Calculated properties

CrB-type ScSi / r2SCAN / square root of the a-axis mean-square displacement of Sc at 298 K 0.070 Å / root-mean-square displacement of scandium atoms along b at 298 K 0.069 Å / rms thermal displacement of Sc atoms parallel to c at 298 K 0.074 Å / square root of the a-axis mean-square displacement of Si at 298 K 0.072 Å / root-mean-square displacement of silicon atoms along b at 298 K 0.074 Å / rms thermal displacement of Si atoms parallel to c at 298 K 0.068 Å
La2N2Se (C2/c) / r2SCAN / square root of the a-axis mean-square displacement of Se at 298 K 0.079 Å / root-mean-square displacement of selenium atoms along b at 298 K 0.087 Å / rms thermal displacement of Se atoms parallel to c at 298 K 0.084 Å